{"compound": "the reaction RuO(acac)* → RuO* + acac* on Ru(10-11)", "system": "acac: acetylacetonate", "method": "harmonic transition-state theory on r2SCAN+rVV10//rev-vdW-DF2", "remark": "the same calculation in rev-vdW-DF2 missed its lab check on barriers; DFT didn't follow the whole path", "log10 of the forward rate coefficient in s⁻¹ at 200 °C": 1.2, "log10 of the forward rate coefficient in s⁻¹ at 300 °C": 3.5, "log10 of the forward rate coefficient in s⁻¹ at 400 °C": 5.1, "log10 of the reverse rate coefficient in s⁻¹ per surface site at 300 °C, for unit coverages of the reacting species": 1.7}
{"compound": "surface reaction SiHCl_ads → SiH_ads + Cl_ads on single-crystal Mo(321)", "method": "harmonic transition-state theory on rev-vdW-DF2", "remark": "this method missed its lab check on barriers", "log10 of the forward rate coefficient in s⁻¹ at 200 °C": 11.6, "log10 of the forward rate coefficient in s⁻¹ at 300 °C": 11.8, "log10 of the forward rate coefficient in s⁻¹ at 400 °C": 11.8, "log10 of the reverse rate coefficient in s⁻¹ per surface site at 300 °C, for unit coverages of the reacting species": 1.2}